Compound, Case, Functional, Remark, q_Bader of the reacting Cu atom at the TS [e], q_Bader of the reacting Mo atom at the TS [e], q_Bader of the reacting Cl atom at the TS [e]
Cu(111) clean surface, "reaction MoO2Cl2 → MoO2Cl* + Cl* (dissociative adsorption), 0.88 nm² cell", r2SCAN+rVV10, the saddle covers only a later part of the step, 0.04, 1.98, -0.55